Calculated properties

When Cs3RbSb2F10 (Amm2, no. 38) is calculated with r2SCAN meta-GGA, the theoretical energy gap is 5.3 eV.
When AlPO4 (phase not stated) is measured, the optical gap is 8.1 eV. When high-cristobalite aluminum orthophosphate is calculated with DFT (PBEsol), the theoretical energy gap is 5.4 eV.
We ran BLYP on IrRuGe4 (P4/mmm) and found that its theoretical energy gap is 0.0 eV.
We ran HSE06 hybrid DFT on Ga2Sc2AlN5 (R3m, no. 160) (under 9 GPa) and found that its theoretical energy gap is 1.8 eV.
When Sc2Co3Ga (R-3m, no. 166) (under 2.5 GPa) is calculated with HSE06 hybrid DFT, the theoretical energy gap is 0.0 eV.
We ran r2SCAN meta-GGA on Sr4Mg2Sb3As (Cm) and found that its theoretical energy gap is 1.3 eV.
We ran DFT-LDA on ordered Ge0.25Si0.75O2 (C2/m, no. 12) and found that its theoretical energy gap is 4.0 eV.
We ran B3LYP on MgSn2O5 (Cmcm, no. 63) and found that its theoretical energy gap is 3.9 eV.
We ran HSE06 hybrid DFT on Ni2GaSi (P4/mmm, no. 123) and found that its theoretical energy gap is 0.0 eV.
When CsKPdGe2 (P-6m2, no. 187) ((10-10) in-plane biaxial strain of +2%, no out-of-plane cell relaxation) is calculated with r2SCAN meta-GGA, the theoretical energy gap is 0.5 eV.
When SrAg6F8 (R-3, no. 148) (-3% uniaxial deformation along [1-100]) is calculated with HSE06 hybrid DFT, the theoretical energy gap is 2.2 eV.
We ran DFT (PBEsol) on CdSc2O4 (P-42m) and found that its theoretical energy gap is 2.6 eV.